Ti2CoNi3Si6 (space group Amm2), neutral Ni monovacancy (V(Ni)) (site 1 of 2), 24-atom simulation cell, with respect to the elemental phases
functional: r2SCAN
remark: doubtful: it includes the strain energy of another functional's geometry
formation energy E_f: 2.07 eV

KYS2 (space group R-3m), (11-20) face, 8.1 Å thick
functional: HSE06
valence band maximum below the vacuum level: 5.30 eV